Calculated properties

| formula | symmetry | system | method | remark | isotropic ²⁵Mg hyperfine coupling a [MHz] | axial ²⁵Mg hyperfine coupling b (A∥ = a + 2b) [MHz] |
|---|---|---|---|---|---|---|
| MgO | Fm-3m | Sc on Mg's site next to a vacancy of Mg, charge +1, spin 1, about C2v symmetry, nucleus: Mg with 6 O at 2.06 to 2.12 Å, 2.12 Å from the atom with the most spin | HSE06 | HSE06, which gave the structure, may spread the hole too far; the isotropic part lacks core polarization | 1.87 | 0.10 |